r²SCAN predicts that Ba2Pd4CuSn3 (P-4m2) has a mean atoms-in-molecules (AIM) basin volume for Ba of 25.9 Å3, a mean atoms-in-molecules (AIM) basin volume for Pd of 23.7 Å3, a mean atoms-in-molecules (AIM) basin volume for Cu of 17.3 Å3 and a mean atoms-in-molecules (AIM) basin volume for Sn of 23.7 Å3. r²SCAN gives monoclinic ScHf2Ti3N6 (C2/m) a mean atoms-in-molecules (AIM) basin volume for Sc of 8.4 Å3, a mean atoms-in-molecules (AIM) basin volume for Hf of 10.5 Å3, a mean atoms-in-molecules (AIM) basin volume for Ti of 8.2 Å3 and a mean atoms-in-molecules (AIM) basin volume for N of 12.0 Å3.